W25O75 glass, cobalt-for-tungsten substitution / HSE (remark: this method failed its lab check; a learned potential made the glass) / standard deviation of the (0/-4) charge transition level above the VBM across sites 0.45 eV
Zr18.18Al18.18O63.64 glass, nitrogen-for-oxygen substitution / HSE (remark: this method failed its lab check; a learned potential made the glass) / standard deviation of the (+1/0) charge transition level above the VBM across sites 0.21 eV / standard deviation of the (0/-1) charge transition level above the VBM across sites 0.45 eV / standard deviation of the (+1/-1) charge transition level above the VBM across sites 0.26 eV
Al25Hf12.5O62.5 glass, vacancy on the aluminum site / HSE (remark: this method failed its lab check; a learned potential made the glass) / standard deviation of the (-1/-2) charge transition level above the VBM across sites 0.21 eV / standard deviation of the (-2/-3) charge transition level above the VBM across sites 0.25 eV / standard deviation of the (-1/-3) charge transition level above the VBM across sites 0.18 eV
Ge33.33O66.67 glass, nitrogen-for-oxygen substitution / HSE (remark: this method failed its lab check; a learned potential made the glass) / standard deviation of the (+1/0) charge transition level above the VBM across sites 0.47 eV / standard deviation of the (0/-1) charge transition level above the VBM across sites 0.28 eV
Zr33.33O66.67 glass, germanium-for-zirconium substitution / HSE (remark: this method failed its lab check; a learned potential made the glass; the carrier often lies away from the defect) / standard deviation of the (+1/0) charge transition level above the VBM across sites 0.12 eV
amorphous LaAlO3, Al vacancy / HSE (remark: this method failed its lab check; a learned potential made the glass) / standard deviation of the (-1/-2) charge transition level above the VBM across sites 0.19 eV / standard deviation of the (-2/-3) charge transition level above the VBM across sites 0.20 eV / standard deviation of the (-1/-3) charge transition level above the VBM across sites 0.13 eV
amorphous Si3N4, Sn on Si's site / HSE (remark: this method failed its lab check in oxides; a learned potential made the glass; the carrier often lies away from the defect) / standard deviation of the (+1/0) charge transition level above the VBM across sites 0.21 eV
Ti33.33O66.67 glass, chromium-for-titanium substitution / HSE (remark: this method failed its lab check; a learned potential made the glass; the carrier often lies away from the defect) / standard deviation of the (-1/-2) charge transition level above the VBM across sites 0.27 eV
Al25Si12.5O62.5 glass, zinc-for-aluminum substitution / HSE (remark: this method failed its lab check; a learned potential made the glass; HSE06 spreads holes too much in silica; the carrier often lies away from the defect) / standard deviation of the (0/-1) charge transition level above the VBM across sites 0.33 eV
Hf16.67Si16.67O66.67 glass, barium-for-hafnium substitution / HSE (remark: this method failed its lab check; a learned potential made the glass) / standard deviation of the (0/-1) charge transition level above the VBM across sites 0.21 eV / standard deviation of the (-1/-2) charge transition level above the VBM across sites 0.37 eV / standard deviation of the (0/-2) charge transition level above the VBM across sites 0.22 eV
Si33.33O66.67 glass, rhodium-for-silicon substitution / HSE (remark: this method failed its lab check; a learned potential made the glass; HSE06 spreads holes too much in silica) / standard deviation of the (+1/0) charge transition level above the VBM across sites 0.26 eV / standard deviation of the (0/-1) charge transition level above the VBM across sites 0.28 eV / standard deviation of the (-1/-2) charge transition level above the VBM across sites 0.35 eV
Al40O60 glass, interstitial fluorine / HSE (remark: this method failed its lab check; a learned potential made the glass) / standard deviation of the (0/-1) charge transition level above the VBM across sites 0.15 eV